Calculated properties

When a C atom (bonded to 3 H and F) of intact adsorbed CH3F on bare Mo(110) surface (θ = 0.89 nm⁻²) is calculated with RPBE ΔSCF on r2SCAN+rVV10 geometries (remark: not checked against measurements), the core-level C 1s binding-energy shift (relative to C bonded to 3 H and F in gaseous CH3F, after adding the adsorbate-free surface's work function) is -2.14 eV.

When an In atom (bonded to 5 O and 1 H; to 6 O without the defect; 2.09 Å from the defect) at an O vacancy holding one H (charge -1; as H on metal; the missing O was bonded to 3 In and 1 Zn; nearest metals In at 2.0 Å, In at 2.0 Å, Zn at 2.3 Å, In at 2.5 Å and In at 3.7 Å) in amorphous mixed oxide of indium, gallium and zinc in the atomic proportions 5:1:3 is calculated with LAK on r2SCAN geometries (remark: such values missed their lab check, which had only other elements; a learned potential made the glass; it may ionize in a larger cell; metals trap two of the electrons, and in HSE06 such forms are almost never as stable as charge +1), the quadrupole coupling C_Q of ¹¹⁵In is -133 MHz.

When Os on the Al site in 2H-aluminum nitride (charge +2, spin 1/2, about Cs symmetry, nucleus: Os with 4 N at 1.87 to 2.01 Å, part of the defect and with the most spin) is calculated with DD-PBE0 on HSE06 geometries (remark: transition-metal guests' couplings missed their lab check; the orbital term is left out, and may be large; the isotropic part lacks core polarization), the axial ¹⁸⁹Os hyperfine coupling b (A∥ = a + 2b) is -72.1 MHz.

When the ligand transfer F* + AlCl(CH3)2 → Cl* + AlF(CH3)2, which hands Cl to a top Zn atom (originally bonded to 5 F; already with 1 Cl in place of as many F) on (110) ZnF2 (surface unit cell of 1.65 nm²) is calculated with ωB97M-V//r2SCAN+rVV10 (remark: r2SCAN+rVV10 missed its lab check on barriers; a higher saddle may lie on the way; a lower path may exist; other bonds change too; the product has a lower form), the overall barrier (largest rise from any state to a later one, desorption included) is 2.50 eV.

We ran r2SCAN+rVV10 on a shorted capacitor of polar (Pca21) Hf0.5Zr0.5O2 (001) between N-ended TiN(111) electrodes (8 cation planes thick, ordered alloy, rock-salt TiN strained to fit the film, abrupt single-domain model, polarization counted from cubic fluorite, with 1/2 O removed for each outermost cation at its top interface, polarized away from the top interface, at the interface that the polarization points away from) (remark: not checked against measurements) and found that its areal density of contacts from the film's Hf to the electrode's Ti is 12.6 per nm², its shortest length of contacts from the film's Hf to the electrode's Ti is 3.18 Å, its mean length of contacts from the film's Hf to the electrode's Ti is 3.53 Å, its areal density of contacts from the film's Zr to the electrode's Ti is 12.6 per nm², its shortest length of contacts from the film's Zr to the electrode's Ti is 3.18 Å and its mean length of contacts from the film's Zr to the electrode's Ti is 3.51 Å.

When Ag on the Zr site in monoclinic zirconium dioxide (P21/c, #14) (charge -2, spin 1/2, about C1 symmetry, nucleus: O with 2 Zr at 1.97 to 2.09 Å and 1 Ag at 2.08 Å, 2.08 Å from the atom with the most spin) is calculated with hybrid DFT (HSE06), the isotropic ¹⁷O hyperfine coupling a is -55.2 MHz, the axial ¹⁷O hyperfine coupling b (A∥ = a + 2b) is -17.6 MHz, the quadrupole coupling eQVzz/h of ¹⁷O is -3.10 MHz, the field-gradient asymmetry η is 0.32, the net spin on the atom (in its Voronoi cell) is 0.105 electrons and the net s spin on the atom (in its PAW sphere) is 0.007 electrons.

We ran rev-vdW-DF2 on the reaction of adsorbed N,N'-dimethylacetamidinate with adsorbed CH3OH to give adsorbed N,N'-dimethylacetamidine and adsorbed CH3O on Co(0001) (HMe-amd: N,N'-dimethylacetamidine, Me-amd: N,N'-dimethylacetamidinate) (remark: not checked against measurements) and found that its reaction energy (each species adsorbed separately) is -0.40 eV.

We ran r2SCAN+rVV10//rev-vdW-DF2 on CH3C(CH2)(CH3)NH2(a) → CH3C(CH2)2NH2(a) + H(a) on the Pt(111) facet (remark: the same calculation in rev-vdW-DF2 missed its lab check) and found that its activation barrier from the adsorbed reactant is 0.61 eV.

When an In atom (neighbours O at 2.01, 2.04, 2.05, 2.23 and 2.43 Å; nearest metal Ga at 3.28 Å; 2.23 Å from the defect) at an O vacancy (charge +2; the missing O was bonded to 3 In and 1 Ga; nearest metals In at 1.9 Å, In at 2.2 Å, Ga at 2.4 Å, In at 2.6 Å and In at 3.3 Å) in amorphous In-Ga oxide (In:Ga = 3:1) is calculated with DFT (r2SCAN) (remark: such values missed their lab check, which had only other elements; a learned potential made the glass), the quadrupole coupling C_Q of ¹¹⁵In is 270 MHz and the field-gradient asymmetry η is 0.13.

We ran DFT (r2SCAN) on Cr on Pd's site in Pd2Si (P-62m) (the lowest of the inequivalent sites) and found that its Bader charge of Cr is 0.93 e, its magnetic moment of Cr is 3.71 μB, its relaxation volume is 1.7 Å³, its shortest Cr-Si distance is 2.68 Å and its shortest Cr-Pd distance is 2.78 Å.

We ran harmonic transition-state theory on rev-vdW-DF2 on the dissociation of adsorbed Si2H6 into adsorbed SiH3SiH2 and H on the O-covered, Si-terminated Mo3Si(110) surface (17.0 O nm⁻²) (1.35 nm² surface supercell) (remark: this method missed its lab check on clean surfaces' barriers; the surface itself rearranges; the layer rearranges into a lower form than its reference; it may split as it lands; the layer has a lower arrangement that the search missed; the barrier may be too high, as the path starts above the reactants' lowest state; counts from the reactant's rearranged layer; the top may be too high, as its layer is in a higher form than the reactant's; the search may have missed a lower arrangement of the layer; may include a further rebuilding of the surface) and found that its log10 of the forward rate constant in s⁻¹ (200 °C) is -32.2, its log10 of the forward rate constant in s⁻¹ (300 °C) is -24.4 and its log10 of the forward rate constant in s⁻¹ (400 °C) is -18.9.

When initially bare Rh(111), after adsorbing 4.0 S per nm² (0.75 nm² cell) is calculated with RPBE//r2SCAN+rVV10 (remark: r2SCAN+rVV10 missed its lab check on level shifts; r2SCAN+rVV10's magnetism here may be an artefact), the work function is 5.04 eV and the change in work function from the unmodified surface is 0.05 eV.

We ran HISS on Zr on Al's site near the interface of amorphous ZrO2 on amorphous Al2O3 (1.0 Å into the amorphous Al2O3 from interface 1, at a site bonded to 5 O, Fermi level at the VBM of amorphous ZrO2, against hcp Zr and fcc Al) (remark: one site in one model; not converged with the cell's size; a hybrid's energy for a metal is a doubtful reference; not checked against measurements) and found that its formation energy (charge -1) is 5.60 eV.

We ran harmonic transition-state theory on RPBE//rev-vdW-DF2 on the reaction Ru(acac)2(CO)2* → Ru(acac)2(CO)* + CO* on Ru(10-11) (acac: acetylacetonate) and found that its log10 of the forward rate constant in s⁻¹ (200 °C) is 12.2, its log10 of the forward rate constant in s⁻¹ (300 °C) is 12.4, its log10 of the forward rate constant in s⁻¹ (400 °C) is 12.6, its log10 of the backward rate constant in s⁻¹ (300 °C, per site at unit coverages) is 3.5 and its log10 of the reaction probability per collision from the gas (300 °C) is -6.6.

We ran ωB97M-V/C-PCM//B3LYP-D4 on the aqueous reaction H2O2 + H4O4Si2 (SMILES O[Si]1(O)O[SiH2]O1) → Si(OH)2(OOH)(OSiH2OH) (undissociated molecules at 1 mol/L in pure water, no explicit solvent) (remark: checked against only a few measurements) and found that its Gibbs energy of reaction at 25 °C is -60.3 kJ/mol.

When Be_B at the perfect screw dislocation in boron nitride (BN) (F-43m, #216) (Burgers vector 1/2⟨110⟩, line along ⟨110⟩, lowest-energy core found, one defect per 10.2 Å of dislocation line) is calculated with HSE06 on r2SCAN geometries (remark: the same calculation in r2SCAN missed its lab check in Si), the binding energy to the dislocation (positive if they attract, Fermi level 1.71 eV above the valence band) is 0.72 eV and the binding energy to the dislocation (positive if they attract, Fermi level 4.51 eV above the valence band) is 0.72 eV.

When the removal of one surface atom as SiF4(g) on Si(111) with each top Si singly capped by OH, 5.2 OH per nm² of which are replaced by F (surface unit cell of 1.15 nm²) is calculated with RPBE//r2SCAN+rVV10 (remark: not checked against measurements; an upper bound), the removal energy (at the easiest site found, with any ligands taken from the surface) is 4.07 eV.

When an O atom (bonded to 1 Ga and 3 Zn; 2.83 Å from the defect) at an O vacancy (charge +2; the missing O was bonded to 2 Ga and 1 Zn; nearest metals Zn at 2.3 Å, Ga at 2.9 Å, Ga at 2.9 Å, Zn at 3.0 Å and Zn at 3.2 Å) in amorphous Ga-Zn oxide (Ga:Zn = 1:5) is calculated with DFT (r2SCAN) (remark: not checked against measurements; a learned potential made the glass; includes a lasting rearrangement of the glass; without the cell's charged background, about 0.2 eV higher per unit of positive charge; with the core hole its sign may differ), the initial-state O 1s binding-energy shift (relative to its element's mean in the defect-free film) is 0.54 eV and the initial-state O 1s binding-energy shift (relative to the same atom without the defect) is 0.15 eV.

When an O vacancy with 2 La in place of 2 Hf beside it near the interface of orthorhombic HfO2(100) on amorphous SiO2 (in orthorhombic HfO2, 0.7 Å from interface 1) is calculated with DFT (r2SCAN) (remark: one site in one model; one charge is only metastable; includes a wider rearrangement of the stack; the same calculation in HSE06 missed its lab check), the transition level above valence band of orthorhombic HfO2 (0/-1) is 5.09 eV.

We ran DFT (r2SCAN) on N vacancy in the vicinity of the a-Si3N4/a-Al2O3 interface (layer: amorphous Si3N4, distance from interface 2: 3.1 Å, bonded atoms: 3 Si) (remark: one site in one model; the carrier is trapped on other atoms nearby; not converged with the cell's size; the same calculation in HSE06 missed its lab check) and found that its effective correlation energy U (charge +2) is -0.28 eV and its effective correlation energy U (charge +1) is 3.01 eV.

We ran DFT (r2SCAN) on Si3N4/GaN(1-100) interface with a nearby nitrogen vacancy (layer: amorphous Si3N4, distance from interface 2: 4.1 Å, bonded atoms: 3 Si) (remark: one site in one model; shallow levels aren't counted) and found that its stable charge across the gap of GaN is 1 e.

When F on the O site paired with Ti on the Hf site in baddeleyite-type hafnia (charge -1, spin 1, on the O site with 3 Hf at a mean 2.08 Å, about C1 symmetry, nucleus: Hf with 7 O at 2.06 to 2.25 Å, 4.0 Å from the atom with the most spin) is calculated with DD-PBE0 on HSE06 geometries, the net spin on the atom (in its Voronoi cell) is 0.004 electrons.

We ran HSE06-D3(BJ)//r2SCAN+rVV10 with a CCSD(T) cluster correction on the etch step (*Si)SiCl3 + H(g) → *Si• + SiHCl3(g) (H• breaking the last Si-Si back bond; once the site has reacted with 2 Cl2) on Si0.5Ge0.5(100)-(2×1), with one Cl on each dimer atom (at a site where one Si atom starts bonded to Cl at 2.05, Cl at 2.06, Cl at 2.06, Si at 2.46 Å, 1.22 nm² cell) (remark: this method missed its lab check on barriers; includes the strain of a crowded layer; one random arrangement of the alloy; semilocal DFT tends to lower or remove radicals' barriers; the saddle covers only part of the step) and found that its activation barrier (from the adsorbed state) is 0.50 eV and its transition-state energy (relative to the separated reactants) is 0.49 eV.

We ran PBEsol on r2SCAN geometries on C on N's site (in the electrode's outer plane; nearest its centre are C at 0.0 Å, Ti at 2.1 Å and Ti at 2.1 Å) in a stack of m-phase ZrO2(010) film between TiN(001) contacts with 5.5 added oxygen atoms per square nanometer (remark: atoms' shifts narrowly missed their lab check; one small model of the interface) and found that its initial-state Ti 2p binding-energy shift caused by the defect (one atom 2.1 Å from the defect's centre, the 3rd highest in value of 3 sorts there) is -0.35 eV, its initial-state Ti 2p binding-energy shift caused by the defect (mean over 2 atoms 2.1 Å from the defect's centre, the 2nd highest in value of 3 sorts there) is -0.24 eV, its initial-state Ti 2p binding-energy shift caused by the defect (one atom 2.1 Å from the defect's centre, the highest in value of 3 sorts there) is -0.12 eV, its initial-state Ti 2p binding-energy shift caused by the defect (one atom 2.2 Å from the defect's centre) is -0.19 eV, its initial-state O 1s binding-energy shift caused by the defect (one atom 2.8 Å from the defect's centre, the lower in value of 2 sorts there) is -0.11 eV and its initial-state O 1s binding-energy shift caused by the defect (one atom 2.8 Å from the defect's centre, the higher in value of 2 sorts there) is -0.05 eV.